Calculated properties

According to PBEsol, MnNiAsBr (P3m1, #156) (at 4 GPa) has a density of states within about 0.2 eV of the Fermi level of 0.492 states/eV per atom, a mean Fermi velocity of 2.937 10⁵ m/s, a spin polarisation near the Fermi level of 44.50 % and a largest spin moment on one atom of 3.174 μB.

At the PBE level, Pd2InSb (Pmma, #51) (+2% biaxial strain in the (010) plane, other dimensions held) shows a density of states within about 0.2 eV of the Fermi level of 0.495 states/eV per atom, an energy relative to the unstrained cell of 10.75 meV/atom and a mean in-plane stress, positive in tension of 3.870 GPa.

According to r2SCAN, TiZrS3O (Amm2) (on the lattice of HfZrS3O) (remark: doubtful) has a density of states within about 0.2 eV of the Fermi level of 0.050 states/eV per atom.

According to PBE, CaCuH3 (Pm-3m, #221) has a density of states within about 0.2 eV of the Fermi level of 0.037 states/eV per atom.

At the LDA (VWN) level, TaPtS4 (P2/m) shows a density of states within about 0.2 eV of the Fermi level of 0.566 states/eV per atom.

At the AM05 level, CaRhO2S (P4/mmm, #123) shows a density of states within about 0.2 eV of the Fermi level of 1.001 states/eV per atom.

According to PBEsol, CaAgAs (P6_3/mmc, #194) (on the lattice of SrAgAs) (remark: doubtful) has a density of states within about 0.2 eV of the Fermi level of 0.028 states/eV per atom.

According to RPBE, Ag5NiSn2 (Pmm2, #25) (+2.4% uniaxial strain along [001], other dimensions held) has a density of states within about 0.2 eV of the Fermi level of 0.401 states/eV per atom, an energy relative to the unstrained cell of 3.447 meV/atom and a uniaxial stress, positive in tension of 2.064 GPa.

According to LDA, Ag3Cu2NiSn2 (Pmm2) (-1.5% biaxial strain in the (010) plane, other dimensions held) has a density of states within about 0.2 eV of the Fermi level of 0.330 states/eV per atom and a mean in-plane stress, positive in tension of -4.809 GPa.

At the PBE level, CdHgAsCl (P3m1, #156) (at 0.5 GPa) shows a density of states within about 0.2 eV of the Fermi level of 0.163 states/eV per atom.

At the PBE+D3(BJ) level, La2AlAs3 (P-6m2, #187) (at 1 GPa) shows a density of states within about 0.2 eV of the Fermi level of 0.502 states/eV per atom.

At the LAK level, Y4Pd4InBi (P4/m, #83) (on the lattice of Y4Pd4AlBi) shows a density of states within about 0.2 eV of the Fermi level of 0.547 states/eV per atom.

According to PBEsol, Hf2CN (R-3m) (-0.5% biaxial strain in the (0001) plane) has a density of states within about 0.2 eV of the Fermi level of 0.226 states/eV per atom, an energy relative to the unstrained cell of 1.083 meV/atom and a mean in-plane stress, positive in tension of -2.866 GPa.

At the PBE level, CoFeNi6 (Fm-3m, #225) shows a density of states within about 0.2 eV of the Fermi level of 1.146 states/eV per atom, a spin polarisation near the Fermi level of -76.34 % and a largest spin moment on one atom of 2.903 μB.

According to PBE, AgIn2Sn (Cmmm) has a density of states within about 0.2 eV of the Fermi level of 0.466 states/eV per atom.

At the PBE level, CoPbH3 (Cmcm) shows a density of states within about 0.2 eV of the Fermi level of 0.475 states/eV per atom.